Computed values

HSEsol predicts that V4Co3Ru (Im-3m) (remark: doubtful: the cells may be in different spin or electronic states, so their differences needn't come from the stated change) has an energy of mixing from VRu and VCo in the Pm-3m structure of -14.45 meV/atom.